PBEsol run on RuAl2 (space group Fddd) finished: frequency of the lowest Γ-point optical mode (negative values denote imaginary frequencies) = 133.1 cm^-1
PBEsol run on orthorhombic Mn2SnTe4 (space group Cmmm, no. 65) (remark: not the ground state) finished: frequency of the lowest Γ-point optical mode (negative values denote imaginary frequencies) = 43.44 cm^-1
r²SCAN+D3(BJ)-ATM run on ScIn2AlN4 (space group Pmm2) finished: frequency of the lowest Γ-point optical mode (negative values denote imaginary frequencies) = -173.8 cm^-1, average high-frequency dielectric constant = 7.556, isotropically averaged refractive index n(λ → ∞) = 2.749
MACE-MPA-0+D3(BJ) (machine-learned potential) run on tetragonal Cd2SiTe4 (space group I-42m, no. 121) finished: frequency of the lowest Γ-point optical mode (negative values denote imaginary frequencies) = 44.16 cm^-1
HSE06 run on tetragonal CaIr2SiP (space group I4mm, no. 107) finished: frequency of the lowest Γ-point optical mode (negative values denote imaginary frequencies) = 110.0 cm^-1
PET-OMat-S (machine-learned potential) run on monoclinic Cu5In (space group C2/m, no. 12), -3% isotropic strain within the (001) plane finished: frequency of the lowest Γ-point optical mode (negative values denote imaginary frequencies) = 65.66 cm^-1
PET-OMat-S (machine-learned potential) run on cubic NbPtIr4 (space group F-43m, no. 216) finished: frequency of the lowest Γ-point optical mode (negative values denote imaginary frequencies) = -90.08 cm^-1
PET-OMAD-S+D3(BJ) (machine-learned potential) run on monoclinic BiSbSeTe2 (space group P2/m, no. 10), uniaxial [010] strain of +1.5% finished: frequency of the lowest Γ-point optical mode (negative values denote imaginary frequencies) = 48.11 cm^-1